Calculated properties

Zn2Li3SbO6 [#12] by AM05 -> formation energy from the elements -1.7 eV per atom
GeTi3O8 [#160], (0001) in-plane biaxial strain of +2.4% by PET-OMAD-S (machine-learned potential) -> mean atomic volume 24 A^3/atom
In2GaBAs4 [Pm] by DFT-PBEsol -> mean atomic volume 23 A^3/atom
CoBiLi2O4 [#8] by PBE+U -> magnetic moment per atom 0.0 μ_B/atom